First-principles data

formula; symmetry; case; method; remark; result
ordered In0.75Ga0.25Sb0.25As0.75; Amm2; -; DFT (PBEsol); -; lowest zone-centre optic mode frequency (negative when imaginary) 39.77 cm⁻¹
CLaMo2Si2; P4/mmm; +1.6% axial strain in the [110] direction; hybrid DFT (HSE06); -; atomic volume 16.2 Å³/atom
CsI3Pd; C2/m; -; rSCAN; doubtful: it includes the strain energy of another functional's geometry; ΔEf -0.99 eV atom⁻¹
PdPtRhY; Pmmm; -; DFT-LDA; -; "electronic density of states near the Fermi level (within about 0.2 eV) 1.031 states/eV per atom; average band velocity magnitude at EF 3.487 10⁵ m/s"
CrF6Sb; R-3; sheared by +4.5% between the [1-100] and [0001] axes; PET-OMat-S (machine-learned potential); -; lowest zone-centre optic mode frequency (negative when imaginary) 33.81 cm⁻¹
AuBaIn; P-6m2; in the unit cell of BaPdIn; r²SCAN+rVV10; -; "electronic density of states near the Fermi level (within about 0.2 eV) 0.630 states/eV per atom; average band velocity magnitude at EF 5.715 10⁵ m/s"
CaCuNiSi; P6_3mc; -; revTPSS; -; electronic density of states near the Fermi level (within about 0.2 eV) 0.404 states/eV per atom
Pd4Ru2Sc3Zr3; I4/mmm; (110) in-plane biaxial strain of +1.6%; hybrid DFT (HSE06); -; atomic volume 18.1 Å³/atom
Hf2Y; R-3m; -; DFT (r2SCAN); -; theoretical energy gap 0.00 eV
CaCoS2O8; C2/m; -; hybrid DFT (HSE06); -; atomic volume 12.6 Å³/atom
HfMoZn4; F-43m; -; DFT (r2SCAN); -; "electronic density of states near the Fermi level (within about 0.2 eV) 0.438 states/eV per atom; orientationally averaged unscreened plasma frequency 2.501 eV; product of resistivity and electron mean free path, averaged over directions 24.81 10⁻¹⁶ Ω m²"
AlNiZn; Imma; -; SOGGA; -; theoretical energy gap 0.00 eV
TaW3; P4/mmm; -; DFT (r2SCAN); -; "in-plane ρλ product 9.852 10⁻¹⁶ Ω m²; out-of-plane (c-axis) ρλ product 10.19 10⁻¹⁶ Ω m²"
Be5MgS2Te4; P3m1; +1.5% axial strain in the [0001] direction; TPSSh; -; "theoretical minimum direct band gap 1.621 eV; energy relative to the unstrained structure 1.855 meV/atom; axial stress under uniaxial loading (tensile positive) 1.900 GPa"
Fe2Mg2Y; I4/mmm; -; SevenNet-0 (machine-learned potential); without LO-TO splitting; highest optical phonon frequency at Γ 288 cm⁻¹
AlGaO2S2Zn; C2; -; DFT (r2SCAN); -; ΔEf -1.61 eV atom⁻¹